Simulation summary

Calculations on a nanosheet of orthorhombic H3 Mn1 Sn1 [Cmcm] (1-layer slab) with PBE+D3(BJ) yield a thickness between the outermost atoms of 5.591 angstrom, a lattice constant a of 2.953 angstrom and a lattice constant b of 4.343 angstrom.
Calculations on a chlorine-for-selenium substitution (next to 1 Hf and 2 Ta) in a sheet of Hf1 Se4 Ta1 (-3% in-plane biaxial strain, 4.17% Cl doping) with PBE yield a thickness between the outermost atoms of 3.524 angstrom, an average distance from the dopant site to its 3 nearest neighbors of 2.678 angstrom and a ΔA_atom/A_atom of 0.000 %.
Calculations on a nanosheet of orthorhombic Al1 H1 O2 [Cmc2_1] (2-layer stack) with PBE+D3(BJ) yield a thickness between the outermost atoms of 11.28 angstrom and a mean interlayer spacing ⟨d⟩ of 5.964 angstrom.
With rev-vdW-DF2, we obtain for a sheet of H2FeO2 [P-3m1] (3 layers) a thickness between the outermost atoms of 13.47 angstrom and a mean interlayer spacing ⟨d⟩ of 4.663 angstrom.